Simulation summary

According to BEEF-vdW, a Hf_Sc center in Lu2ScAlO6 (R3) (1 out of 4) (remark: doubtful: it includes the strain energy of another functional's geometry) has a substitution energy of 1.63 eV. According to MACE-MPA-0 (machine-learned potential), a Zr_Hf center (site 1 of 3) in Hf5RuZn4 (P4/mmm) (1 out of 20) has a substitution energy of -0.18 eV. According to GGA-PBEsol, ScPdAg (Cmcm) has a lowest Γ-point phonon frequency excluding acoustic modes (imaginary reported as negative) of 60.28 1/cm. According to GGA-PBEsol, the Hf4RuZn3 (1 1 0) surface (P4/mmm) (9.2 Å thick film) has a WF of 4.31 eV. At the PBEsol+D3(BJ) level, Mg2PbSiP4 (I-4) shows a volume of 23.1 Å^3/atom. According to GGA-PBEsol, a neutral Va_Mn center (site 1 of 2) in Mn3Pd12Sb (P4/mmm) (32-site supercell, all Δμ = 0 relative to the elemental phases) has an E_f of 2.26 eV. At the r2SCAN+D3(BJ)-ATM level, a neutral Va_Sb center in CsLi2Sb (Pmmn) (32 atoms per supercell) shows a net spin magnetization integrated over the cell of 0.988 Bohr magnetons and a largest atomic spin magnetic moment of 0.036 Bohr magnetons. At the vdW-DF-cx level, Ge8Si5C3 (Cm) shows a N(E) within ~0.4 eV of EF of 0.130 states/eV per atom. According to GGA-PBEsol, the PaCl4 (0 0 1) surface (I41/amd) (7.5 Å thick film) (remark: doubtful) has a WF of 4.59 eV. According to r²SCAN, Fe2SiGe7As3P5 (P1) has an effective mass of electrons of 0.37 mₑ. At the GGA-PBEsol level, Ga6PAs5 (C2) shows an E_form of -0.33 eV atom⁻¹. According to GGA-PBEsol, Co4PdNi (P-6m2) has a C13 of 133.3 GPa, a C33 of 412.8 GPa, a C44 of 87.84 GPa, a largest atomic spin magnetic moment of 1.775 Bohr magnetons, a Poisson's ratio (Voigt–Reuss–Hill average) of 0.296 and a vL (polycrystal) of 6.162 km s⁻¹.